First-principles data

## amorphous Si3N4 with 4.3 NH2 and 4.3 NH per nm², reaction N-H* + Ru(tmm)(CO)3 → N-Ru(CO)3(tmm·H)* (Ru(tmm)(CO)3 = tricarbonyl(trimethylenemethane)ruthenium) at a full inhibitor layer of pivalic acid (bound by tBuCOOH + NH2* → C5H9O2* + NH3; 3.4 per nm²), less one molecule per cell,, 1.16 nm² cell, gas at 10 Pa
transition-state theory on optB88-vdW//r2SCAN+rVV10 results
remark: not checked against measurements; from a constrained structure, not a true saddle; its edge-sharing tetrahedra may be unusually reactive; one patch of a glass that a learned potential made; the product can fall back, so it assumes a further step that takes 1 s; the slab has a lower form; with estimated vibrations
log10 of the net rate per site in s⁻¹ at 150 °C, ignoring competing reactions: -25.3
log10 of the net rate per site in s⁻¹ at 250 °C, ignoring competing reactions: -23.1
log10 of the net rate per site in s⁻¹ at 350 °C, ignoring competing reactions: -21.5

## methylated amorphous SiO2 (a model of SiOCH), with 2.8 Si-CH3 and 1.4 OH per nm², reaction Ru(tmm)(CO)3 → Ru(tmm)(CO)2* + CO (Ru(tmm)(CO)3 = tricarbonyl(trimethylenemethane)ruthenium) at a full inhibitor layer of acetic acid (bound by AcOH + OH* → C2H3O2* + H2O; 0.7 per nm²), 1.45 nm² cell, gas at 10 Pa
transition-state theory on ωB97M-V//r2SCAN+rVV10 results
remark: not checked against measurements; an unconfirmed saddle; one patch of a glass that a learned potential made; the slab may have a lower form; with estimated vibrations
log10 of the net rate per site in s⁻¹ at 150 °C, ignoring competing reactions: -13.5
log10 of the net rate per site in s⁻¹ at 250 °C, ignoring competing reactions: -11.0
log10 of the net rate per site in s⁻¹ at 350 °C, ignoring competing reactions: -9.3

## amorphous Al2O3 with 7.2 OH/nm², reaction [CHO2]* + Mo(CO)6 → [CHO2]Mo(CO)5* + CO at a full inhibitor layer of HCOOH (bound by HCOOH + OH* → CHO2* + H2O; 4.5 per nm²), less one molecule per cell,, supercell area 1.11 nm², p_gas = 10 Pa
transition-state theory on rev-vdW-DF2//r2SCAN+rVV10 results
remark: not checked against measurements; an unconfirmed saddle; one patch of a glass that a learned potential made; the slab has a lower form; with estimated vibrations
log10 of the net rate per site in s⁻¹ at 150 °C, ignoring competing reactions: -11.1
log10 of the net rate per site in s⁻¹ at 250 °C, ignoring competing reactions: -9.0
log10 of the net rate per site in s⁻¹ at 350 °C, ignoring competing reactions: -7.6

## amorphous TiO2 with 4.1 OH/nm², reaction O-H* + Hf(NMe2)4 → O-Hf(NMe2)3* + HNMe2 (Hf(NMe2)4 = tetrakis(dimethylamido)hafnium) at a full inhibitor layer of butylphosphonic acid (bound by BuPO3H2 + OH* → PC4H10O3* + H2O; 3.4 per nm²), supercell area 1.46 nm², p_gas = 10 Pa
transition-state theory on r2SCAN+rVV10 results
remark: not checked against measurements; from a constrained structure, not a true saddle; one patch of a glass that a learned potential made; the final products' energy is unknown; with estimated vibrations
log10 of the net rate per site in s⁻¹ at 150 °C, ignoring competing reactions: -67.0
log10 of the net rate per site in s⁻¹ at 250 °C, ignoring competing reactions: -55.4
log10 of the net rate per site in s⁻¹ at 350 °C, ignoring competing reactions: -47.4

## Ru (0001), bare, reaction MoO2Cl2 → MoO2Cl* + Cl* at a full inhibitor layer of aniline (bound by aniline → C6H6N* + ½ H2; 1.9 per nm²), less one molecule per cell,, supercell area 1.57 nm², p_gas = 10 Pa
transition-state theory on optB88-vdW//r2SCAN+rVV10 results
remark: not checked against measurements; an upper limit; with estimated vibrations
log10 of the net rate per site in s⁻¹ at 250 °C, ignoring competing reactions: 4.2
log10 of the net rate per site in s⁻¹ at 400 °C, ignoring competing reactions: 4.2
log10 of the net rate per site in s⁻¹ at 550 °C, ignoring competing reactions: 4.1

## Cu (111), bare, reaction IMe → C5H7N2* + H* (by C-H scission; IMe = 1,3-dimethylimidazol-2-ylidene), supercell area 0.88 nm², p_gas = 10 Pa
transition-state theory on rev-vdW-DF2//r2SCAN+rVV10 results
remark: this method missed its lab check on sticking probabilities; assumes that the H is carried off
log10 of the net rate per site in s⁻¹ at 150 °C, ignoring competing reactions: 0.3
log10 of the net rate per site in s⁻¹ at 250 °C, ignoring competing reactions: 2.5
log10 of the net rate per site in s⁻¹ at 350 °C, ignoring competing reactions: 2.4
log10 of the net rate per site in s⁻¹ at 450 °C, ignoring competing reactions: 2.0

## clean (100)-oriented TiN surface, reaction MoO2Cl2 → MoO2Cl* + Cl* at a full inhibitor layer of ethanethiol (bound by EtSH → C2H5S* + ½ H2; 5.0 per nm²), less one molecule per cell,, supercell area 1.78 nm², p_gas = 10 Pa
transition-state theory on optB88-vdW//r2SCAN+rVV10 results
remark: not checked against measurements; from a constrained structure, not a true saddle; its electronic state is in doubt; other bonds change too; the inhibitors move aside, over an unknown barrier; the product can fall back, so it assumes a further step that takes 1 s; with estimated vibrations
log10 of the net rate per site in s⁻¹ at 250 °C, ignoring competing reactions: -0.2
log10 of the net rate per site in s⁻¹ at 400 °C, ignoring competing reactions: 0.1
log10 of the net rate per site in s⁻¹ at 550 °C, ignoring competing reactions: 0.3

## amorphous HfO2 with 6.7 OH/nm², reaction O-[C4H12NSi]* + HfCp(NMe2)3 → O-Hf(C5H5)(NMe2)2* + [C4H12NSi]NMe2 (HfCp(NMe2)3 = (cyclopentadienyl)tris(dimethylamido)hafnium) at a full inhibitor layer of bis(dimethylamino)dimethylsilane (bound by SiMe2(NMe2)2 + H* → SiC4H12N* + C2H7N; 1.7 per nm²), supercell area 1.19 nm², p_gas = 10 Pa
transition-state theory on rev-vdW-DF2//r2SCAN+rVV10 results
remark: not checked against measurements; a higher saddle may lie on the way; an unconfirmed saddle; one patch of a glass that a learned potential made; other bonds change too; with estimated vibrations
log10 of the net rate per site in s⁻¹ at 150 °C, ignoring competing reactions: -25.5
log10 of the net rate per site in s⁻¹ at 250 °C, ignoring competing reactions: -22.0
log10 of the net rate per site in s⁻¹ at 350 °C, ignoring competing reactions: -19.6

## W (110), bare, reaction Hf(MeCp)2Me(OMe) → C14H19HfO* + H* (by C-H scission; Hf(MeCp)2Me(OMe) = methoxo(methyl)bis(methylcyclopentadienyl)hafnium) at a full inhibitor layer of butanal (bound by butanal → C4H7O* + ½ H2; 4.0 per nm²), supercell area 1.48 nm², p_gas = 10 Pa
transition-state theory on optB88-vdW//r2SCAN+rVV10 results
remark: not checked against measurements; a product has no bond to the surface, and might desorb; assumes that the H is carried off; with estimated vibrations
log10 of the net rate per site in s⁻¹ at 150 °C, ignoring competing reactions: -14.9
log10 of the net rate per site in s⁻¹ at 250 °C, ignoring competing reactions: -12.9
log10 of the net rate per site in s⁻¹ at 350 °C, ignoring competing reactions: -11.5